Calculated properties

1. O5 Pd2 S1 (C2/m): r2SCAN+rVV10 crystallographic density D$_x$ 5.44 g/cm³, decomposition energy (negative if stable) 18 meV per atom, energy of cohesion 4.24 eV atom⁻¹, DOS(E$_F$) 0.05 per eV per atom
2. Ba2 Ga1 O3 (P$\bar{1}$): DFT-r2SCAN maximum local moment m$_{max}$ 0.16 μB, saturation magnetic polarisation J$_s$ 0.00 T, energy of the lowest non-ferromagnetic order relative to the ferromagnetic state -2 meV per magnetic atom
3. (010)-oriented F1 N1 O4 Zr3 surface (Amm2): DFT-r2SCAN surface energy γ 0.67 J/m^2
4. N1 O2 Ta2 (C2): DFT-r2SCAN enthalpy of formation -2.23 eV atom⁻¹